1. KNO2 [P21/c]: SevenNet-l3i5 (machine-learned potential) formation energy from the elements -0.97 eV per atom; vs experiment: KNO2 (phase not stated): formation enthalpy = -88.5 kcal/mol (298 K)
2. Y$_2$AuCuSi$_2$ [#187]: r2SCAN+SOC (remark: doubtful: it includes the strain energy of another functional's geometry) formation energy from the elements -0.84 eV per atom
3. ZrPtPd$_4$ [#216]: SevenNet-l3i5 (machine-learned potential) formation energy from the elements -0.41 eV per atom
4. YNiP$_2$ [#119]: r2SCAN+rVV10 formation energy from the elements -1.18 eV per atom
5. Ni7Cu5 [Pmm2]: HSE (remark: doubtful: it includes the strain energy of another functional's geometry) formation energy from the elements 0.02 eV per atom
6. Ga$_2$NP [#26]: r2SCAN+D3(BJ)-ATM formation energy from the elements -0.42 eV per atom
7. Cu2NiAu3Ag3In6 [R3]: GGA-PBEsol formation energy from the elements -0.06 eV per atom
8. MgY$_2$CoO$_6$ [#148]: r²SCAN (remark: doubtful: the run may have ended in a false, metastable or unconverged electronic or spin state) formation energy from the elements -2.84 eV per atom
9. HfZr$_3$NbN$_5$ [#107]: PET-OMAD-S (machine-learned potential) formation energy from the elements -1.81 eV per atom
10. MgIrZn [#107]: r2SCAN+SOC (remark: doubtful: it includes the strain energy of another functional's geometry) formation energy from the elements -0.30 eV per atom
11. B$_6$AlInSb$_6$As$_2$ [#42]: optPBE-vdW formation energy from the elements 0.32 eV per atom
12. Pb2ZnO2Cl2 [C2/m]: r2SCAN+rVV10 formation energy from the elements -1.51 eV per atom